Computed values

When an O atom (bonded to 2 In and 2 Zn; 3.48 Å from the defect) at interstitial H (charge +1; as a hydroxyl; nearest metals Zn at 2.3 Å, In at 2.5 Å, In at 2.6 Å, Ga at 2.8 Å and Zn at 3.0 Å) in amorphous InGaZnO4 is calculated with r2SCAN meta-GGA (remark: such values missed their lab check; a learned potential made the glass), the ¹⁷O quadrupole coupling C_Q (eQV_zz/h) is -3.50 MHz and the η (EFG) is 0.24.